First-principles data

When interstitial O near the interface of amorphous HfO2 on amorphous SiO2 (3.4 Å into the amorphous HfO2 from interface 2, bonded to 2 O at charge +2, bonded to 4 Hf at charge -2) is calculated with HSE06 (remark: one site in one model; a metastable level; includes a wider rearrangement of the stack; the defect moves or rebonds away from this site; this method missed its lab check), the transition level above valence band of amorphous HfO2 (-1/-2) is 1.60 eV, the transition level below conduction band of amorphous HfO2 (-1/-2) is 3.96 eV, the transition level above valence band of amorphous SiO2 (-1/-2) is 2.12 eV and the transition level below conduction band of amorphous SiO2 (-1/-2) is 5.35 eV.

When interstitial O near the interface of amorphous HfO2 on amorphous Al2O3 (1.8 Å into the amorphous HfO2 from interface 1, bonded to 2 Al + 1 O at charge +2, bonded to 4 Al at charge -2) is calculated with HISS (remark: one site in one model; a metastable level in HSE06; the defect moves or rebonds away from this site; its depth differs with its charge; the same calculation in HSE06 missed its lab check), the transition level above valence band of amorphous HfO2 (+2/+1) is 1.26 eV.